Compound	Symmetry	Case	Functional	Remark	Harmonic frequency ω [cm^-1]
4H-SiC	P63mc	O on C's site next to interstitial O, 4H polytype, charge +2, Cs symmetry, local vibrational mode: the 2nd highest of 2, in a phonon gap	HSE06 at r2SCAN's lattice	its lab check passed, but had no case like this	655